Task: estimate the RPBE result for substitutional Cl on the Co site at the Σ3 (112)[1$\bar{1}$0] symmetric tilt grain boundary in CoSi$_{2}$ (fluorite structure) (areal solute density 1/1.04 nm⁻²) (remark: not checked against measurements; the fracture surfaces are metastable).
Answer: solute-induced change in the work of separation per solute atom in the Rice-Wang model, lowest-energy site on either fracture surface (negative = embrittling) -4.72 eV

Task: estimate the RPBE result for W substituting for Rh at the Σ5 (310)[001] symmetric tilt grain boundary in RhAl with the CsCl structure (areal solute density 1/0.84 nm⁻²) (remark: not checked against measurements).
Answer: solute-induced change in the work of separation per solute atom in the Rice-Wang model, lowest-energy site on either fracture surface (negative = embrittling) 0.80 eV

Task: estimate the PBEsol result for Cl substituting for Al at the metastable form of the coincidence interface of IrAl(110) with O-terminated α-quartz SiO2(0001) (Γ = 1/1.27 atoms/nm², 10:6 interface supercell, twisted by 0°, SiO$_{2}$ lattice strained 1.4% and -0.6%) (remark: the same calculation in r2SCAN missed its lab check; an idealized interface, with no sites tried inside the SiO2; the partner has distorted; the clean interface may be only metastable; a lower, rearranged form isn't counted; the conductor would break within itself first; the fracture surfaces are metastable; the bare oxygen-rich face may have a lower form).
Answer: Δ(2γ_int) per solute atom in the Rice-Wang model, solute on the IrAl fracture surface (negative = embrittling) -4.30 eV

Task: estimate the r²SCAN result for Al substituting for W at the (112)[1-10] symmetric tilt grain boundary in C11b WSi2 (one solute atom per 0.82 nm²) (remark: not checked against measurements).
Answer: solute-induced change in the work of separation per solute atom in the Rice-Wang model, lowest-energy site on either fracture surface (negative = embrittling) -1.76 eV, areal change in separation energy caused by the solute, for the most favorable site on either fracture surface -0.34 J/m² and surface binding energy of the solute with respect to a substitutional site in bulk WSi$_{2}$, most stable site on either fracture surface, negative for binding -3.36 eV

Task: estimate the r²SCAN result for F at the Mo(110)/N-terminated wurtzite AlN(000$\bar{1}$) coincidence interface (Γ = 1/0.84 atoms/nm², 6:5 interface supercell, twisted by 19.5°, AlN lattice strained 1.4% and -0.6%) (remark: this method missed its lab check; an idealized interface, with no sites tried inside the AlN; a lower, rearranged form isn't counted; a lower, rearranged form on a fracture surface isn't counted; includes a transfer of charge that parted faces wouldn't have).
Answer: Δ(2γ_int) per solute atom in the Rice-Wang model, solute on the AlN fracture surface (negative = embrittling) -0.27 eV and solute-induced change in the work of separation per unit area, with the solute left on the AlN fracture surface -0.05 J/m²

Q: What does RPBE give for Mn segregated to the coincidence interface between Mo(001) and TiN(001) (Γ = 1/0.79 atoms/nm², 8:9 interface supercell, twisted by 45°, TiN lattice strained -0.7% and -0.7%) (remark: the same calculation in r2SCAN missed its lab check; an idealized interface, with no sites tried inside the TiN)?
A: The Rice-Wang strengthening energy per solute atom (positive = strengthening, negative = embrittling), solute remaining on the Mo surface is 0.36 eV.

Task: estimate the r²SCAN result for Ru substitution for Mo at the (112)[1$\bar{1}$0] symmetric tilt GB in C11b-type MoSi$_{2}$ (areal solute density 1/0.82 nm⁻²) (remark: not checked against measurements).
Answer: solute-induced change in the work of separation per solute atom in the Rice-Wang model, lowest-energy site on either fracture surface (negative = embrittling) -0.96 eV, areal change in separation energy caused by the solute, for the most favorable site on either fracture surface -0.19 J/m² and surface binding energy of the solute with respect to a substitutional site in bulk MoSi$_{2}$, most stable site on either fracture surface, negative for binding -1.40 eV

Q: What does PBEsol give for the Ru(0001)/β-Si$_{3}$N$_{4}$(0001) CSL heterointerface containing Si (Γ = 1/1.58 atoms/nm², 25:3 interface supercell, twisted by 30°, Si$_{3}$N$_{4}$ lattice strained 2.6% and 2.6%) (remark: the same calculation in r2SCAN missed its lab check; an idealized interface, with no sites tried inside the Si3N4)?
A: The Rice-Wang strengthening energy per solute atom (positive = strengthening, negative = embrittling), solute remaining on the Ru surface is -0.04 eV.

Q: What does RPBE give for interstitial F at the coincidence interface of tetragonal MoSi$_{2}$(110) with Ti-terminated TiN(111) (Γ = 1/0.71 atoms/nm², 4:9 interface supercell, twisted by 0.1°, TiN lattice strained 0.9% and 0.6%) (remark: the same calculation in r2SCAN missed its lab check; an idealized interface, with no sites tried inside the TiN; the conductor would break within itself first)?
A: The Δ(2γ_int) per solute atom in the Rice-Wang model, solute on the TiN fracture surface (negative = embrittling) is -3.91 eV.

Q: What does RPBE give for H at the Σ19 (116)[1-10] symmetric tilt grain boundary in bcc Mo (one solute atom per 0.61 nm²) (remark: only its sign in r2SCAN was checked against measurements)?
A: The solute-induced change in the work of separation per solute atom in the Rice-Wang model, lowest-energy site on either fracture surface (negative = embrittling) is -0.36 eV.

Q: What does r²SCAN give for theta-phase CuAl$_{2}$, (101)[010] symmetric tilt GB, Ta on Cu site (areal solute density 1/0.92 nm⁻²) (remark: not checked against measurements; a lower structure of the clean boundary exists)?
A: The solute-induced change in the work of separation per solute atom in the Rice-Wang model, lowest-energy site on either fracture surface (negative = embrittling) is -0.01 eV, the areal change in separation energy caused by the solute, for the most favorable site on either fracture surface is 0.00 J/m² and the surface binding energy of the solute with respect to a substitutional site in bulk CuAl$_{2}$, most stable site on either fracture surface, negative for binding is -0.73 eV.

Task: estimate the r²SCAN result for S substituting for Co at the coincidence interface of Si-terminated CoSi2(111) with Si-terminated 3C-SiC(111) (Γ = 1/1.10 atoms/nm², 9:13 interface supercell, twisted by 13.9°, SiC lattice strained 1.5% and 1.5%) (remark: this method missed its lab check; an idealized interface, with no sites tried inside the SiC).
Answer: Δ(2γ_int) per solute atom in the Rice-Wang model, solute on the CoSi$_{2}$ fracture surface (negative = embrittling) -1.81 eV and solute-induced change in the work of separation per unit area, with the solute left on the CoSi$_{2}$ fracture surface -0.26 J/m²